Calculated properties

Crystal; Space group; Case; Method; Volume [Å3/atom]
SnPt3S3Se5; Pm; -1% biaxial strain in the (001) plane; r2SCAN+D3(BJ); 21.6